DFT results

Task: estimate the r2SCAN+rVV10 result for perovskite SrTiO3:Ba (1 Ba_Sr per 4 f.u.) (Pm phase under (111) epitaxial strain of -2%) (remark: not checked against measurements; for one orientation of the dopants).
Answer: Sr-site ECoN 11.9, maximum Sr displacement from the ideal position 0.04 angstrom, average Ti–ligand bond length 1.941 angstrom, shortest Ti bond length 1.901 angstrom, Ti-site ECoN 6 and maximum Ti displacement from the ideal position 0.05 angstrom

Q: What does PBEsol ΔSCF on r2SCAN+rVV10 geometries give for a C atom (bonded to 3 H and N; one of 6 alike) of intact adsorbed SiH(NMe2)3 on bare (111)-oriented iridium surface (adsorption density 0.98 nm⁻²) (remark: not checked against measurements; at best metastable, as a reacted form is lower)?
A: The C 1s core-level shift relative to C bonded to 3 H and N in gas-phase SiH(NMe2)3, with the work function of the adsorbate-free surface added is -0.28 eV.